First-principles data

ωB97X-D3(BJ) gives gaseous Mo(O)MeCl⁺ (doublet, cation of: chloro(methyl)oxomolybdenum) a Hirshfeld charge q(Mo) of 1.05 e, a Hirshfeld charge q(O) of -0.17 e, a Hirshfeld charge of the methyl ligand of 0.11 e, a Hirshfeld charge q(Cl) of 0.00 e, an integrated spin density on the Mo atom (Hirshfeld partitioning) of 0.94 and an integrated spin density on the O atom (Hirshfeld partitioning) of -0.03.